Formula, Space group, System, Functional, Remark, Highest phonon wavenumber at q = 0 (without LO–TO splitting) [cm⁻¹]
AgCu2Al2, P3m1, -, PBEsol, without LO-TO splitting, 346
Mg2CdZnSe4, I-42m, -, HSE06, without LO-TO splitting, 291
ZnWF6, P312, -, LDA, "doubtful: a missing or small moment may come from starting with too little spin, or none; without LO-TO splitting", 632
AgCu5, P4/mmm, at 5 GPa, EAM (force field), without LO-TO splitting, 272